DFT results

HSE06 predicts that a (101) film of Pd4Si (about 9 Å thick) has a work function of 4.75 eV.

PET-OMat-S (machine-learned potential) gives HfZrTi₂Fe₄Ir₄Ga₄ (space group I-42m) a shear modulus (Hill average) of 92.66 GPa, a Young's modulus (Hill average) of 239.9 GPa, a highest zone-centre vibration of the computed cell of 302.6 cm⁻¹, an energy of mixing from HfTiFe2Ir2Ga2 and ZrTiFe2Ir2Ga2 in the P-4m2 structure of 0.117 meV/atom, a Poisson's ratio (Hill average) of 0.295 and a longitudinal speed of sound in a polycrystal of 5.166 km/s.